Computed values

Task: estimate the SevenNet-l3i5 (machine-learned potential) result for a (100)-oriented FeB-type HfSi surface (6.9 Å slab).
Answer: surface formation energy 2.28 J/m²

Q: What does PET-OMAD-S+D3(BJ) (machine-learned potential) give for a (11-20)-oriented hexagonal In2 P2 Sr1 surface (space group P6₃/mmc, hexagonal) (8.2 Å slab)?
A: The surface formation energy is 1.11 J/m².

Q: What does DFT-PBE give for a (110)-oriented tetragonal Bi1 Ca2 P1 Sr1 surface (space group P4/mmm, tetragonal) (6.1 Å slab)?
A: The surface formation energy is 0.38 J/m².

Task: estimate the DFT-PBE result for a (010)-oriented monoclinic ordered GaAs₀.₅P₀.₅ surface (space group Cm, monoclinic) (17.6 Å slab) (remark: doubtful: it includes the strain energy of another functional's geometry).
Answer: surface formation energy 0.56 J/m²

Q: What does DFT (LDA) give for a (110)-oriented β-GaN surface (9.5 Å slab) (remark: doubtful: it includes the strain energy of another functional's geometry)?
A: The surface formation energy is 2.38 J/m².

Q: What does SevenNet-l3i5 (machine-learned potential) give for a (100)-oriented tetragonal Ce1 Fe1 Si1 surface (space group P4/nmm, tetragonal) (4.0 Å slab)?
A: The surface formation energy is 1.24 J/m².

Q: What does DFT-r2SCAN give for a (110)-oriented tetragonal C2 Ta1 V1 surface (space group P4/mmm, tetragonal) (4.3 Å slab) (remark: doubtful: it includes the strain energy of another functional's geometry)?
A: The surface formation energy is 1.63 J/m².

Q: What does SevenNet-l3i5 (machine-learned potential) give for a (101)-oriented tetragonal Ba3 In2 O6 surface (space group I4/mmm, tetragonal) (4.1 Å slab)?
A: The surface formation energy is 0.59 J/m².